Calculated properties

Q: What does r2SCAN+rVV10 give for CdHgAsBr (space group Pmma)?
A: The mean Bader charge on mercury atoms is 0.21 e, the mean Bader charge on cadmium atoms is 0.76 e, the mean Bader charge on arsenic atoms is -0.36 e and the mean Bader charge on bromine atoms is -0.60 e.

Q: What does r2SCAN+U give for PdFeTeO₆ (space group C2) (remark: Some of its fitted couplings may be false, so none of these values can be relied on)?
A: The mean combined spin moment of each Fe atom and the polarization it induces is 4 μ_B.

Q: What does r2SCAN+rVV10 give for K₂CsOCl (space group P4/mmm)?
A: The electron eff. mass (ab plane) is 0.46 m0 and the effective mass of electrons along the crystallographic c axis is 0.42 m0.

Q: What does DFT-r2SCAN give for La2MgPt2 (space group P4/mbm)?
A: The shear modulus is 25.3 GPa, the elastic modulus (E) is 68.6 GPa, the Poisson's ratio ν is 0.36, the density is 9.27 g/cc, the bulk modulus (K) is 78.1 GPa and the A_U is 0.62.